Computed values

crystal	system	theory	remark	average length of the bonds undergoing the stretching vibration [Å]
alpha-cristobalite SiO₂ (101) surface carrying 4.9 × 10¹⁴ single silanols/cm²	band of the C-H stretch of CH bonded to two C and Hf (8 modes per cell) at the reacting site after the step O-H* + Hf(MeCp)2Me(OMe) → O-Hf(MeCp)2Me* + MeOH, 1.6 nm² cell	GGA-PBEsol	the product may have lower forms	1.091